Compound, Symmetry, System, Functional, Remark, Result
tetragonal Sc4SiSe3, No. 139, -, optB88-vdW, -, "near-Fermi-level density of states (DOS, window half-width ≈ 0.4 eV) 0.427 states/eV per atom"
Au2Ag7, P-62m, "Pt substituting for Ag (11-fold site), 1 in 21", optB88-vdW, doubtful: it includes the strain energy of another functional's geometry, energy of substitution -0.12 eV